CrO(PO₄) (Pnma) by r2SCAN+U -> density-of-states mass of conduction electrons 8.8 m_e, Nc at 300 K 6.6e+20 per cm³, splitting between the lowest CB and the next like-spin CB 0.00 eV, hole mass 4.0 m_e, hole DOS effective mass 5.4 m_e, 300 K effective density of valence-band states NV 3.1e+20 per cm³
La₂OSe₂ (P2₁/c) by r²SCAN -> Bader partial charge averaged over La sites 1.95 e, Bader partial charge averaged over O sites -1.37 e, Bader partial charge averaged over Se sites -1.27 e
C18H10Cl2N2O2 (P-1) by r2SCAN+rVV10 -> electron effective mass me* at 30° to [101] 2.6 m_e, electron effective mass me* at 32° to [101̄] 5.3 m_e, conduction-band effective mass 8° off the ac-plane normal 14 m_e
C4H2Cl2N2 (P21/c) by r2SCAN+rVV10 -> elastic stiffness constant C44 2.7 GPa, elastic stiffness constant C55 7.7 GPa, elastic stiffness constant C66 9.8 GPa, elastic stiffness constant C15 6.9 GPa, elastic stiffness constant C25 3.3 GPa, elastic stiffness constant C35 -1.3 GPa
Ra₂NiSb₂ (C2/m) by r2SCAN+rVV10 -> real dielectric function ε1(633 nm) 3.0, imaginary permittivity ε″ at 633 nm 9.3
SrAg₂GeSe₂S₂ (C2) by r²SCAN -> Ge–S nearest-neighbor distance 2.22 Å, Ge–Se nearest-neighbor distance 2.36 Å, Ag–S nearest-neighbor distance 2.49 Å, Sr–S nearest-neighbor distance 3.22 Å
LiLa₂CrO₆ (P1̄) by r2SCAN+U -> EFG Vzz (Li) 0.147 ×10²¹ V/m², Li quadrupolar asymmetry parameter ηQ 0.82, absolute value of the nuclear quadrupole coupling constant of lithium 0.142 MHz, maximum lithium nuclear quadrupole resonance (NQR) frequency 0.079 MHz, EFG Vzz (Cr) 8.82 ×10²¹ V/m², Cr quadrupolar asymmetry parameter ηQ 0.35
TlIn2GaF6 (R-3) by r²SCAN -> EFG Vzz (Tl) -10.9 ×10²¹ V/m², Tl quadrupolar asymmetry parameter ηQ 0.00, EFG Vzz (In) -10.1 ×10²¹ V/m², In quadrupolar asymmetry parameter ηQ 0.00, absolute value of the nuclear quadrupole coupling constant of indium 189 MHz, maximum indium nuclear quadrupole resonance (NQR) frequency 31.5 MHz
LuOsH₅ (Cmcm) by r²SCAN -> splitting of the top two valence bands 0.06 eV
V4WMo5 (P4/mmm) by r²SCAN -> worst-axis resistivity scaling figure of merit ρ0 × λ 9.37 ×10⁻¹⁶ Ω m²
Rb2HgTe (Fm-3m) by r2SCAN + spin-orbit coupling -> energy separation of the spin-split valence bands 0.00 meV, VB spin-splitting coefficient α 0.00 eV Å, magnitude of the conduction-band spin splitting 0.00 meV, k-linear conduction-band spin-splitting coefficient 0.00 eV Å
LaZn₂ (P6̄2m) by r²SCAN -> L* value 86, CIELAB a* 0.00, b* value 2, C* (CIELAB color) 2
LiCd2CrF8 (Cmmm) by r2SCAN+U -> magnetization M 0.25 μB/atom
Ta3Ru2Pt (Cmmm) by r²SCAN -> Ta–Ru nearest-neighbor distance 2.71 Å, Ta–Pt nearest-neighbor distance 2.84 Å
ZrNbAlC (P6̄m2) by r²SCAN -> shear modulus μ 106 GPa, Young's modulus E 261 GPa, negative ratio of transverse to axial strain 0.23, theoretical density 5.86 g/cc, bulk modulus −V(∂P/∂V) 159 GPa, elastic anisotropy (universal index) 0.07
Ti₂Co₂PdAl₅ (P4/mbm) by r²SCAN -> ΔEf -0.50 eV/atom
C₂₇H₂₉NO₆S (P1) by r2SCAN+rVV10 shifted to the HSE06 gap -> index of refraction at 589 nm for light polarized almost perpendicular to the ac-plane 1.69, index of refraction at 26° to the a-axis for a wavelength of 589 nm 1.73, principal index of refraction at λ = 589 nm with vibration direction 18° from c 1.80
Er₂Rh₃Ge (R3̄m) by r²SCAN -> bulk modulus B0 154 GPa
K₂MnBr₄ (P2₁/m) by r2SCAN+U+rVV10 -> Bader volume averaged over K sites 22.2 Å³, Bader volume averaged over Mn sites 14.6 Å³, Bader volume averaged over Br sites 43.2 Å³
Ba₅Sn₂ (C2/c) by r²SCAN -> number of electrons outside the atoms per formula unit 0.37
BaSO4 (Cmcm) by r2SCAN shifted to the HSE06 gap -> RI (long-wavelength limit) 1.59, high-frequency relative permittivity 2.52, RI at 589 nm 1.60, optical birefringence (λ → ∞) 0.030, birefringence (λ = 589 nm) 0.032, Abbe coefficient 76; vs observed: BaSO4 (barite, Pnma): refractive index = 1.637 (at 589 nm, mean index); BaSO4 (baryte, Pnma): size of the birefringence = 0.012 (single crystal, at 589 nm)
Ni(H₂PO₄)₂·2H₂O (P2₁/c) by r2SCAN+U+rVV10 -> max. atomic-sphere spin moment ms 1.75 Bohr magnetons, mean spin-splitting energy over the uppermost 1 eV of the occupied bands 0.030 eV, avg. spin splitting (CBM to CBM + 1 eV) 0.001 eV, energy of the lowest competing magnetic order relative to the lowest altermagnetic order -0.2 meV per magnetic atom
KLiThS₃ (Cmcm) by r2SCAN+rVV10 -> splitting of the top two valence bands 0.00 eV
Ca₃Au₄Si₂ (C2/m) by r²SCAN -> Ca 3d partial density of states at the Fermi level per eV per Ca atom 0.29, Au 5d partial density of states at the Fermi level per eV per Au atom 0.11, Si 3p partial density of states at the Fermi level per eV per Si atom 0.80
Cu₃Cr₈GeS₁₆ (R3m) by r²SCAN -> bulk modulus B0 95 GPa
SrZn₁₂ (I4/mmm) by r²SCAN -> ΔEf -0.14 eV/atom
Ca₂Au₃ZnGa₄ (P4̄m2) by r²SCAN -> reflectance at a wavelength of 450 nm 59 %, reflectance at a wavelength of 550 nm 67 %, reflectance at a wavelength of 633 nm 62 %, reflectance at a wavelength of 650 nm 60 %
Sc₅Pt₂Sb (I4/mcm) by r²SCAN -> cell volume per atom 21.1 Å³ per atom
Au₂InAl₃ (P4̄m2) by r²SCAN -> computed energy gap 0.00 eV
Cu₃Au₄Al (I4/mmm) by r²SCAN -> Cu 3d partial density of states at the Fermi level per eV per Cu atom 0.11, Au 5d partial density of states at the Fermi level per eV per Au atom 0.084, Al 3p partial density of states at the Fermi level per eV per Al atom 0.40
SrWON2 (Pmc21) by r²SCAN -> density-of-states mass of conduction electrons 0.73 m_e, Nc at 300 K 1.6e+19 per cm³, splitting between the lowest and second-lowest conduction bands 0.61 eV, hole mass 1.3 m_e, hole DOS effective mass 3.5 m_e, 300 K effective density of valence-band states NV 1.6e+20 per cm³
CaPt₂Al₅ (Immm) by r²SCAN -> ΔEf -0.87 eV/atom